Computed values

HSE06 ΔSCF on r2SCAN+rVV10 geometries gives an F atom (bonded to Si, and to Hf of the surface) of intact adsorbed SiF2 on hydroxylated monoclinic HfO₂ (-111) facet with 2.3 terminal OH and 2.3 μ-OH groups per nm² (coverage 0.76 × 10¹⁴ cm⁻²) (remark: not checked against measurements) a F 1s binding energy shift relative to F bonded to Si in gas-phase SiF₂ of -1.92 eV.